DFT results

drift-diffusion with the PBEsol/HSE06 barrier run on WC electrode on the HfO2/SiO2 bilayer (2.1 nm/0.5 nm) with 3 C at the O plane and 1 Sc at the cap plane finished: gate-source threshold voltage = 0.535 V, 2D carrier density in the channel = 2.67 10¹²/cm²
drift-diffusion with the PBEsol barrier (HSE06 oxide band edges) run on TiC on 1.8 nm HfO2 and 0.7 nm SiO2, cap plane with 1 Al, oxygen plane with 2 N, contact plane with 4 Al finished: gate-source threshold voltage = 0.314 V, 2D carrier density in the channel = 5.79 10¹²/cm²
Our DFT code (LDA) run on MoC deposited on a bilayer of 2.8-nm-thick HfO2 atop 0.4-nm-thick SiO2, with 1 Al incorporated in the capping plane finished: gate-source threshold voltage = 0.0446 V, log10(J_G) = -5.42 A/cm², gate effective work function = 4.25 eV, interfacial work of separation = 3.69 J/m²
Our DFT code (LDA) run on ZrN on 1.8 nm HfO2 and 0.5 nm SiO2, cap plane with 1 Y, oxygen plane with 3 vacant, contact plane with 4 vacant finished: gate-source threshold voltage = 0.270 V, log10(J_G) = -2.55 A/cm², 2D carrier density in the channel = 7.91 10¹²/cm², gate effective work function = 4.46 eV, interfacial work of separation = 9.01 J/m²
Our DFT code (LDA) run on TiN/1.8 nm HfO2/0.75 nm SiO2 gate stack with a capping plane containing 1 Al and 1 Y finished: gate-source threshold voltage = -0.392 V, 2D carrier density in the channel = 17.2 10¹²/cm², gate effective work function = 3.82 eV, interfacial work of separation = 5.77 J/m²
Our DFT code (LDA) run on TaC/HfO2(1.2 nm)/SiO2(0.4 nm) MOS structure whose oxygen plane contains 3 C finished: gate-source threshold voltage = 0.385 V, 2D carrier density in the channel = 7.33 10¹²/cm², gate effective work function = 4.57 eV, interfacial work of separation = 9.44 J/m²
Our DFT code (LDA) run on HfN/HfO2 (2.1 nm)/SiO2 (0.5 nm) with 1 C and 2 N in the oxygen plane finished: gate-source threshold voltage = 0.0381 V, log10(J_G) = -2.89 A/cm², 2D carrier density in the channel = 11.9 10¹²/cm², gate effective work function = 4.24 eV, interfacial work of separation = 8.89 J/m²
VASP (PBE) run on HKMG stack (NbN gate, 2.5 nm HfO2 HK, 0.4 nm SiO2 IL, contact plane containing 4 Ir, O plane containing 3 N) finished: gate-source threshold voltage = 0.159 V, log10(J_G) = -4.64 A/cm², 2D carrier density in the channel = 9.72 10¹²/cm², gate effective work function = 4.36 eV
Our DFT code (PBE) run on HKMG stack (NbC gate, 2.4 nm HfO2, 0.7 nm SiO2 interlayer) with 1 Al at the cap plane, 3 atom(s) missing from the O plane, 4 missing from the contact plane and 2 N present in the second plane finished: gate-source threshold voltage = 0.468 V, log10(J_G) = -7.60 A/cm², 2D carrier density in the channel = 2.95 10¹²/cm², gate effective work function = 4.68 eV, interfacial work of separation = 8.17 J/m²